| crystal | space group | system | functional | dNN(O–Al) at q = +2 [angstrom] | dNN(O–Al) at q = 0 [angstrom] | dNN(O–Al) at q = -2 [angstrom] |
|---|---|---|---|---|---|---|
| InAl3As4 | P-43m | interstitial O, an ordered alloy | DD-RSH-CAM | 1.83 | 1.67 | 1.84 |